DFT results

Task: estimate the TPSS result for neutral antisite As on the Al sublattice (As$_{\mathrm{Al}}$) (site 2 of 2) in Ga$_2$AlAs$_3$ (P1, no. 1) (calculated in a cell of 24 atoms).
Answer: calculated occupied-unoccupied gap 0.000 eV

Task: estimate the SCAN result for Bi substituting for W (next to 3 S and 3 Te) in WMoS3Te (P3m1) (1 in 6).
Answer: calculated occupied-unoccupied gap 0.000 eV

Q: What does HSE06 give for a neutral Si-site vacancy (V$_{\mathrm{Si}}$) (next to 1 Ge and 3 Si) in Ge$_5$Si$_7$ (R3, no. 146) (calculated in a cell of 24 atoms) (remark: doubtful: the moment doesn't fit the electron count, so bands are partly filled on this k-mesh)?
A: The calculated occupied-unoccupied gap is 0.000 eV, the total spin moment per cell is 1.25 μ_B and the maximum spin magnetic moment on a single atom is 0.246 μ_B.

Task: estimate the LDA result for a P-on-S substitution (P$_{\mathrm{S}}$) in PdSeS (Pca2$_1$, no. 29) (12.5% P doping).
Answer: calculated occupied-unoccupied gap 0.000 eV